Q: What does TM give for ZnBiP (zinc bismuth phosphide) [No. 156]?
A: The average volume per atom is 20.6 A^3/atom.

Task: estimate the r²SCAN result for MgTi$_2$O$_4$ (magnesium titanium oxide) [No. 63].
Answer: average volume per atom 9.8 A^3/atom

Q: What does PET-OMat-S+D3(BJ) (machine-learned potential) give for BiAsSe$_2$Te [No. 166]?
A: The average volume per atom is 27.1 A^3/atom.

Task: estimate the SevenNet-l3i5 (machine-learned potential) result for UPdSb$_2$ (uranium palladium antimonide) [No. 129] ((001) plane strained biaxially by +1%).
Answer: average volume per atom 23.2 A^3/atom